Computed values

Compound	Symmetry	Functional	MLIP formation energy [eV per atom]	E − E(mixture or other trial) by ML potential [meV/atom]	Residual pressure from a machine-learned potential at the DFT-optimized cell [GPa]
B$_{2}$Ru$_{3}$Tm	#191	the learned potential PET-OMat (at r²SCAN's structures)	-0.462	10	3.2